Simulation summary

## trigonal HfTa3V8 (P3m1), neutral vanadium-on-tantalum antisite (next to 1 Hf, 3 Ta and 12 V), 36-atom supercell, referenced to the pure elements
SOGGA results
remark: doubtful: it includes the strain energy of another functional's geometry
ΔEf: 0.89 eV

## monoclinic La4SbP2Se (P2/m), neutral O(i), 32-atom supercell, referenced to the pure elements
vdW-DF2 results
remark: doubtful: it includes the strain energy of another functional's geometry
ΔEf: -3.84 eV

## MgMnO2 (C2/m), neutral Mg vacancy, 32-atom cell, from the pure elements
hybrid DFT (HSE06) results
remark: doubtful: it includes the strain energy of another functional's geometry
ΔEf: 4.12 eV

## trigonal Ca3PdIn3Ge2 (P31m), neutral Pd(Ge), 27-atom supercell, referenced to the pure elements
hybrid DFT (HSE06) results
remark: doubtful: it includes the strain energy of another functional's geometry
ΔEf: -0.56 eV

## rhombohedral K3Au3As2 (R-3m), neutral V(As), 32-atom supercell, referenced to the pure elements
DFT-PBEsol results
ΔEf: 2.15 eV

## monoclinic CaPd6In6 (C2/m), neutral Ca(In) (6-fold site), 26-atom supercell, referenced to the pure elements
hybrid DFT (HSE06) results
remark: doubtful: it includes the strain energy of another functional's geometry
ΔEf: 0.34 eV

## orthorhombic Pt2NiCu9 (Cmmm), neutral V(Cu) (site 3 of 4), 24-atom supercell, referenced to the pure elements
rMS-RPBEl results
remark: doubtful: it includes the strain energy of another functional's geometry
ΔEf: 1.53 eV

## hexagonal Zr5In3 (P63/mcm), neutral Zr(i), 32-atom host supercell, Zr-rich regime
r²SCAN+SOC results
ΔEf: 1.45 eV

## monoclinic TiAl7 (C2/m), neutral V(Al) (site 2 of 4), 32-atom host supercell, Al-rich regime
DFT (r2SCAN) results
ΔEf: 0.78 eV

## Sc3Cu2Ga9 (Immm), neutral Cu vacancy, 42-atom cell, from the pure elements
DFT (LDA) results
remark: doubtful: it includes the strain energy of another functional's geometry
ΔEf: 0.65 eV

## orthorhombic Ti3CuAl8 (Imm2), neutral V(Al) (site 7 of 8), 24-atom supercell, referenced to the pure elements
PET-OMat-S (machine-learned potential) results
ΔEf: 1.77 eV

## tetragonal PtPd3Au2 (P4/mmm), neutral Pt(Au), 24-atom supercell, referenced to the pure elements
DFT (r2SCAN) results
ΔEf: 0.23 eV

## tetragonal Pd3NiSe4 (P42/m), neutral V(Ni), 32-atom supercell, referenced to the pure elements
r²SCAN+rVV10 results
ΔEf: 1.82 eV

## tetragonal Mo2CoNi (I4/mmm), neutral V(Ni), 32-atom supercell, referenced to the pure elements
DFT (r2SCAN) results
ΔEf: 2.30 eV

## rhombohedral BaMgAgGa (R3m), neutral Ba(i), 32-atom supercell, referenced to the pure elements
hybrid DFT (HSE06) results
remark: doubtful: it includes the strain energy of another functional's geometry
ΔEf: 1.96 eV

## monoclinic Y2Sc5InN8 (C2/m), neutral V(Sc) (site 3 of 3), 32-atom supercell, referenced to the pure elements
DFT (r2SCAN) results
ΔEf: 9.61 eV

## orthorhombic Pd3Cu3Ga2 (Pmmm), neutral Pd(Ga), 32-atom supercell, referenced to the pure elements
DFT-PBEsol results
ΔEf: 0.81 eV

## orthorhombic CaLaGaSi (Amm2), neutral He(i), 28-atom supercell, referenced to the pure elements
r²SCAN+D3(BJ)-ATM results
remark: doubtful: it includes the strain energy of another functional's geometry
ΔEf: 0.94 eV

## hexagonal Sc3Zr3MnSb2 (P-62m), neutral Mn(Zr), 27-atom supercell, referenced to the pure elements
r²SCAN+rVV10 results
remark: doubtful: it includes the strain energy of another functional's geometry
ΔEf: 0.14 eV

## La6GeBi2Te3 (C2/m), neutral Bi interstitial, 36-atom cell, from the pure elements
DFT-PBEsol results
ΔEf: 1.67 eV

## orthorhombic ScFe12 (Immm), neutral V(Fe) (site 2 of 3), 26-atom host supercell, Fe-rich regime
vdW-DF2 results
remark: doubtful: it includes the strain energy of another functional's geometry
ΔEf: 1.41 eV

## Ca2PtGe2 (C2/m), neutral Ca vacancy (11-fold site), 30-atom cell, from the pure elements
DFT-PBEsol results
ΔEf: 3.22 eV

## orthorhombic CdHgZn2Se4 (Pmm2), neutral V(Zn), 32-atom supercell, referenced to the pure elements
hybrid DFT (HSE06) results
remark: doubtful: it includes the strain energy of another functional's geometry
ΔEf: 4.23 eV

## orthorhombic CoNi3Si8 (Fmmm), neutral V(Ni) (site 1 of 2), 24-atom supercell, referenced to the pure elements
DFT (LDA) results
remark: doubtful: it includes the strain energy of another functional's geometry
ΔEf: 2.83 eV

## orthorhombic Ca2MgPAs (Cmc21), neutral As(P), 30-atom supercell, referenced to the pure elements
MACE-MPA-0 (machine-learned potential) results
ΔEf: 0.00 eV

## Zn3Al2Zr3N8 (Cm), neutral Zn interstitial, 32-atom cell, from the pure elements
DFT-PBEsol results
ΔEf: 2.69 eV

## rhombohedral KScIn2Br6 (R3), neutral V(In) (site 1 of 2), 30-atom supercell, referenced to the pure elements
DFT-PBEsol results
ΔEf: 1.16 eV

## monoclinic Hf3Zr3Ti2N8 (Cm), neutral Zr(Ti) (site 2 of 2), 48-atom supercell, referenced to the pure elements
hybrid DFT (HSE06) results
remark: doubtful: it includes the strain energy of another functional's geometry
ΔEf: -0.30 eV

## monoclinic ScBi2S4Br (C2/m), neutral S(Br), 48-atom supercell, referenced to the pure elements
hybrid DFT (HSE06) results
ΔEf: 2.36 eV

## trigonal La9In3C2 (P-3m1), neutral V(C), 28-atom supercell, referenced to the pure elements
PET-OMAD-S (machine-learned potential) results
ΔEf: 0.44 eV

## orthorhombic perovskite lanthanum manganite, neutral Mn(La), 40-atom supercell, referenced to the pure elements
DFT-PBEsol results
remark: doubtful
ΔEf: 5.93 eV

## monoclinic SrPd6In6 (C2/m), neutral Pd(i), 26-atom supercell, referenced to the pure elements
AM05 results
remark: doubtful: it includes the strain energy of another functional's geometry
ΔEf: 0.70 eV